{"formula": "tetragonal SrAgGaGe2", "sg": "I-4m2, no. 119", "xc": "OFR2", "ΔEf [eV/atom]": -0.3}
{"formula": "NbMo7", "sg": "Cmmm", "xc": "HSE06", "ΔEf [eV/atom]": -0.1}
{"formula": "cubic Y2CuGa", "sg": "Fm-3m, no. 225", "xc": "HSE06", "ΔEf [eV/atom]": -0.5}
{"formula": "tetragonal Pd5AuIn2", "sg": "I4/mmm, no. 139", "xc": "optB88-vdW", "ΔEf [eV/atom]": -0.4}